Simulation summary

LAK predicts that Cu2CdGeS2Te2 in Fmm2 (remark: doubtful: it includes the strain energy of another functional's geometry) has a formation energy of -0.37 eV atom⁻¹.
HSE06 predicts that AuRbCsF6 in Cm has a formation energy of -1.82 eV atom⁻¹.
RPA@r2SCAN predicts that Al2Au2SeS3 in P1 has a formation energy of -0.86 eV atom⁻¹.
LDA predicts that SnZnPAs in R3m has a formation energy of -0.08 eV atom⁻¹.
LDA predicts that ordered Mg0.5Cd0.5S in R3m has a formation energy of -1.09 eV atom⁻¹.
PET-OMAD-S (machine-learned potential) predicts that CdPb3Se4 in C2/m has a formation energy of -0.51 eV atom⁻¹.
r²SCAN predicts that Zn6Cd2S5Se3 in P3m1 has a formation energy of -0.88 eV atom⁻¹.
r2SCAN+D3(BJ)-ATM gives BiCs2OF5 in I4mm a formation energy of -2.37 eV atom⁻¹.
r²SCAN predicts that Ba6SnPb2Ge3 in C2 has a formation energy of -0.74 eV atom⁻¹.
r2SCAN+D3(BJ) predicts that Zn6Se5S in P31m has a formation energy of -0.85 eV atom⁻¹.
SevenNet-0 (machine-learned potential) gives ordered Na0.5Li0.5O in P63/mmc a formation energy of -1.27 eV atom⁻¹.
r²SCAN predicts that NbIn3S4 in I-43m has a formation energy of -0.67 eV atom⁻¹.
PBEsol gives La3Zn2Si in P4/mmm a formation energy of -0.36 eV atom⁻¹.
r2SCAN+SOC predicts that MoNb4C2N3 in P-6m2 has a formation energy of -0.91 eV atom⁻¹.
LDA predicts that KRbSe in P4/nmm (remark: doubtful: it includes the strain energy of another functional's geometry) has a formation energy of -1.08 eV atom⁻¹.
PET-MAD-S 1.6 (machine-learned potential) predicts that AlGa2N2As in P3m1 has a formation energy of -0.55 eV atom⁻¹.
HSE06 gives CdPt2Ba in R-3m a formation energy of -0.67 eV atom⁻¹.
vdW-DF2 gives Hf4RhIn in P4/mmm a formation energy of -0.32 eV atom⁻¹.
PBEsol predicts that Ti2ZrHf3N6 in P4/mmm has a formation energy of -1.87 eV atom⁻¹.
r²SCAN gives AlNi2Co in R-3m a formation energy of -0.11 eV atom⁻¹.
HSE06 gives ordered Sn0.0625Ge0.75Si0.1875 in P3m1 a formation energy of 0.04 eV atom⁻¹.
PBEsol predicts that AgZn2Nb in P4/mmm has a formation energy of -0.09 eV atom⁻¹.
PBEsol gives La2IrTe in R-3m a formation energy of -1.09 eV atom⁻¹.
SevenNet-0 (machine-learned potential) predicts that PdLaAs in I41md has a formation energy of -1.25 eV atom⁻¹.